ZnAu2Al (space group P6_3/mmc) (at the lattice parameters of MgAu2Al) was studied in HISS+SOC, where its calculated energy band gap equals 0.00 eV.